DFT results

## MnTlAs (space group P4/nmm)
r²SCAN results
maximum local moment m_max: 3.89 μB
μ_0M_s: 0.00 T
magnitude of the spin polarisation of the Fermi-level density of states: 0.00 %
energy of the lowest non-ferromagnetic order relative to the ferromagnetic state: -358.9 meV per magnetic atom